First-principles data

Calculations on LuGaO3 (Imma) with HSE06 hybrid DFT yield a calculated smallest direct gap of 5.365 eV.